Computed values

rutile TiO$_{2}$/SnO$_{2}$ (001) superlattice, 1 and 3 cation planes in turn, stress-free, space group Cmmm, the ideal rutile cell's axes a ≤ b, single domain at 0 K and fixed strain
functional: r2SCAN+rVV10 with PBEsol's Born charges and ε∞
remark: this method missed its lab check; undoped rutile TiO2 comes out much too soft
smallest principal value of the zero-frequency dielectric tensor: 18.7
intermediate principal static relative permittivity: 18.9
largest eigenvalue of the static dielectric tensor: 22.2

rutile TiO$_{2}$ supercell (8 formula units) with 1 In and 1 P substituting for Ti atoms, single-domain Cm phase, lowest-energy configuration sampled, clamped at its stress-free lattice, 0 K, parent rutile axes ordered a ≤ b
functional: r2SCAN+rVV10 with PBEsol's Born charges and ε∞
remark: this method missed its lab check; the cell is polar, so this may be a frozen ferroelectric's response; undoped rutile TiO2 comes out much too soft
smallest principal value of the zero-frequency dielectric tensor: 66.5
intermediate principal static relative permittivity: 75.2
largest eigenvalue of the static dielectric tensor: 126

rutile TiO$_{2}$ codoped with 1 Ta_Ti and 1 N_O per 8 f.u., single-domain Cm phase, lowest-energy configuration sampled, clamped at its stress-free lattice, 0 K, parent rutile axes ordered a ≤ b
functional: GGA-PBEsol
remark: the same calculation in r2SCAN+rVV10 missed its lab check; the cell is polar, so this may be a frozen ferroelectric's response; undoped rutile TiO2 comes out much too soft
smallest principal value of the zero-frequency dielectric tensor: 138
intermediate principal static relative permittivity: 186
largest eigenvalue of the static dielectric tensor: 248

Ruddlesden-Popper phase Ba$_{3}$Zr$_{2}$O$_{7}$, (001) film at +2% biaxial strain, space group Cmcm, the ideal Ruddlesden-Popper cell's axes a ≤ b, single domain at 0 K and fixed strain
functional: LDA
remark: not checked against measurements; its symmetry isn't settled
smallest principal value of the zero-frequency dielectric tensor: 21.5
intermediate principal static relative permittivity: 56.4
largest eigenvalue of the static dielectric tensor: 178